formula; symmetry; case; theory; result; measured
As2TeSe2; R-3m; (01-18) surface; r²SCAN+D4; specific surface energy 0.29 J m-2; -
Mg2Hf2VN5; C2/m; -; DFT (r2SCAN); "modulus of elasticity in shear 162 GPa; modulus of elasticity in tension 387 GPa"; -
Zr2AgB3; R-3m; -; DFT (r2SCAN); total magnetic moment per atom 0.00 μB per atom; -
V2MoO5; P2/c; -; r²SCAN+U; energy relative to competing phases 55 meV/atom; -
ZrO2; P21/m; -; DFT (r2SCAN); formation energy from the elements -3.72 eV per atom; ZrO2 (monoclinic, P21/c): formation enthalpy -258.5 kcal/mol (298 K)
Mn2HfSe4; C2/m; -; r²SCAN+rVV10; formation energy from the elements -1.13 eV per atom; -
Cd2BiBr; Pna21; -; r²SCAN+rVV10; "ρ 6.12 g/cm3; energy relative to competing phases 133 meV/atom; cohesive energy 1.93 eV per atom"; -
Ti₃Mo; Fm3̄m; -; DFT (r2SCAN); "ρ 6.01 g/cm3; energy relative to competing phases 57 meV/atom; cohesive energy 4.93 eV per atom; N(E_F) 1.28 per eV per atom"; -